DFT results

With DFT (r2SCAN), we obtain for FrK₂AgAu₂Bi₂ (C2/m) a formation energy of -0.43 eV per atom. Calculations on C12H10Cl2ZnN2O4 (P-1) with DD-RSH-CAM yield a calculated band gap of 5.85 eV. Calculations on NO₂ (nitrogen(IV) oxide) (P1̄) (at 3 GPa) with rVV10 (remark: doubtful) yield a mean electron effective mass of 1.83 electron masses. With PBEsol+SOC, we obtain for Y₃RhZn₂ intermetallic (P4/mmm) (remark: doubtful) a density of states within about 0.2 eV of the Fermi level of 0.790 states/eV per atom. With DFT (r2SCAN), we obtain for Co₃AgAl₃ intermetallic (I4mm) (using the Co₃AgCu₃ cell parameters) a net magnetic moment of 0.54 μB per atom. Calculations on VTaCTe₂ (P3m1) with HSE06+D3(BJ) yield a formation energy of -0.54 eV per atom. With hybrid DFT (HSE06), we obtain for CaB₂S₄ (I4/m) a mean electron effective mass of 0.53 electron masses. With GLLB-SC, we obtain for Be₄CdS₅ (beryllium cadmium sulfide) (P3m1) a hole mass (harmonic mean over directions) of 0.806 m_e. Calculations on AuMg₅Ga₄ intermetallic (R3̄m) with DFT (PBEsol) yield a calculated band gap of 0.00 eV. With rMS-RPBEl, we obtain for Nb₈Ga intermetallic (I4/mmm) a density of states within about 0.2 eV of the Fermi level of 1.005 states/eV per atom. Calculations on PbCrF₆ (lead chromium fluoride) (Fm3̄m) with DFT (PBEsol) yield an elastic constant C44 of 5.35 GPa, a largest spin moment on one atom of 1.693 μB and a Poisson's ratio (Hill average) of 0.356. Calculations on HfTi3Si4 (Pmmm) with SCAN yield a density of states within about 0.2 eV of the Fermi level of 0.517 states/eV per atom.